DFT results

The Sc–Al complex (Sc_Si–Al_Si) in 4H-carborundum (P6_3mc, No. 186) (4H polytype, charge -1, spin 1/2, on the hexagonal site of Si and the quasi-cubic site of Si, about Cs symmetry, nucleus: Si with 4 C at 1.87 to 1.89 Å, 4.5 Å from the atom with the most spin, mean of 2 alike) was studied in HSE06, where its local spin population from Voronoi analysis equals 0.009 electrons, its s contribution to the site's PAW-sphere spin magnetisation equals 0.001 electrons, its net p-electron spin within the atom's projector augmented-wave sphere equals 0.005 electrons and its integrated d spin density inside the atomic PAW sphere equals 0.002 electrons.
Within HSE06, the Si–La complex (Si_Hf–La_Hf) in hafnium(IV) oxide (Pca2_1, No. 29) (charge 0, spin 1/2, about C1 symmetry, nucleus: Hf with 7 O at 2.05 to 2.31 Å, 2.16 Å from the atom with the most spin) (remark: a lower, rearranged state exists; the electron may be partly the host's own) is found to have a local spin population from Voronoi analysis of 0.002 electrons and a net p-electron spin within the atom's projector augmented-wave sphere of 0.001 electrons.